{"formula": "CuMgBaAs2", "sg": "I-4m2", "xc": "MACE-MPA-0 (machine-learned potential)", "Voigt–Reuss–Hill shear modulus [GPa]": 16.47, "VRH Young's modulus [GPa]": 43.44, "C11 [GPa]": 89.66, "C12 [GPa]": 21.36, "C13 [GPa]": 33.49, "C33 [GPa]": 36.80}